LDA gives monoclinic PbSi5C6 (space group Cm) a volume of 11.0 Å³/atom.
PBE gives LuGaAl6O12 (space group R3) a volume of 9.5 Å³/atom.